Computed values

crystal; space group; method; remark; weighted surface energy γ̄ (Wulff shape) [J/m²]; dominant facet family's share of the equilibrium crystal shape (ECS) area [%]; equilibrium crystal shape (ECS) flatness; equilibrium crystal shape (ECS) elongation; particle sphericity from the Wulff construction; formation energy of a 5 nm nanoparticle [eV atom⁻¹]
Hf3TcIn2; P4/mmm; r2SCAN; -; 1.55; 37; 1.21; 1; 0.94; -0.099
Zr2CuSb3; P-4m2; PBEsol; with most of the surface rearranged; 1.04; 43; 1.276; 1; 0.91; -0.334